{"compound": "α-quartz SiO2", "space_group": "P3221", "system": "Mg on Si's site next to Sn on Si's site, net spin 1 μB at charge -1 and 0 μB at charge -2, in a metastable form at charge -2", "method": "DD-r²SCAN", "remark": "one vibration describes it poorly; such values missed their lab check", "S_HR in charge state -1, from the geometry of charge state -2": 74, "effective harmonic phonon energy of the q = -1 potential energy curve in the -1/-2 configuration coordinate diagram [meV]": 16, "S_HR in charge state -2, from the geometry of charge state -1": 120, "effective harmonic phonon energy of the q = -2 potential energy curve in the -1/-2 configuration coordinate diagram [meV]": 12, "emission FWHM at 0 K for electron capture in charge state -1 [eV]": 0.55, "full width at half maximum of the emission band at 0 K for hole capture at charge -2 [eV]": 0.51}